Crystal	Symmetry	System	Functional	Computed smallest direct gap [eV]
CsAcSe₂	P6₃/mmc, no. 194	(112̄0) biaxial strain, ε = +0.8%	TPSS	2.750